DFT results

With r2SCAN+rVV10 on rescaled rev-vdW-DF2 geometries, we obtain for a subsurface N interstitial in CoSi(100) (Co/Si termination) (1.3 N atoms/nm², most stable site 2.15 to 4.3 Å deep) (remark: the same calculation in rev-vdW-DF2 missed its lab check on pure metals; the slab may have a lower magnetic state) a relative energy vs. surface N of 2.55 eV.